formula	symmetry	system	functional	remark	result	experiment
RhCo2Pt	No. 119	(1 0 0) face, 3.7 Å film	optB88-vdW	-	work function Φ 4.91 eV	-
Ge2Si7C	No. 160	(11-20) face, 3.7 Å film	DFT-r2SCAN	-	surface energy per unit area 0.89 J/m²	-
Pd7ZnSb2As2	No. 12	Al_{Zn} defect, 1 in 4	BEEF-vdW	-	density of electronic states g(E) within roughly 0.4 eV on either side of the Fermi level 0.425 states/eV per atom	-
Sr4PbSe5	I4/m	-	SevenNet-l3i5 (machine-learned potential)	-	ΔEf -1.77 eV per atom	-
TiTa2Ru4Al	No. 123	-	DFT-HSE06	-	density of electronic states g(E) within roughly 0.2 eV on either side of the Fermi level 0.312 states/eV per atom	-
Ta2NbMo5	No. 139	Hf_{Nb} defect, 1 in 4	DFT-r2SCAN	-	a 4.532 Å; c lattice constant 12.81 Å; average distance from the dopant site to its 8 nearest neighbors 2.788 Å; volumetric strain based on volume per atom 0.417 %	-
BZrN2Cl	No. 119	(1 0 0) face, 3.9 Å film	DFT-r2SCAN	-	surface energy per unit area 0.41 J/m²	-
trigonal selenium	-	Mn_{Se} defect, 11.1% Mn	SCAN0	doubtful	calculated largest energy gap near the Fermi level 0.911 eV; calculated highest occupied to lowest unoccupied eigenvalue gap 0.911 eV	undoped Se (P3121): band gap 1.8 eV (298 K)
Ti3Ga2N	No. 213	C_{N} defect, 1 in 4	DFT-r2SCAN	-	density of electronic states g(E) within roughly 0.4 eV on either side of the Fermi level 0.729 states/eV per atom	-
VAu	P21/m	(010) surface, 4.1 Å film	MACE-MPA-0 (machine-learned potential)	doubtful	surface energy per unit area 1.39 J/m²	-
ordered ZrSe0.5S0.5	No. 7	-	SevenNet-0+D3(BJ) (machine-learned potential)	-	ΔEf -1.44 eV per atom	-
Mg4Rh3Cu	No. 139	(1 0 0) face, 4.4 Å film	DFT-r2SCAN	-	work function Φ 3.85 eV	-